Task: estimate the r²SCAN result for the (021) surface of HfGaGe (Cmcm).
Answer: E$_{surf}$ 1.39 J/m^2

Q: What does r²SCAN+rVV10 give for the (111) face of NbSeOF$_{7}$ (Pnma, #62)?
A: The E$_{surf}$ is 0.19 J/m^2.